* the reaction MoI4* → MoI3* + I* on Mo(110) precovered with 14.3 Al per nm², 1.12 nm² cell: rev-vdW-DF2 Mo-I distance in the transition state (breaking bond) 3.73 Å, magnitude of the transition state's imaginary frequency (rigid slab) 41 cm-1, net Bader charge on the adsorbate in the transition state -2.95 e, zero-point correction to the forward barrier -0.01 eV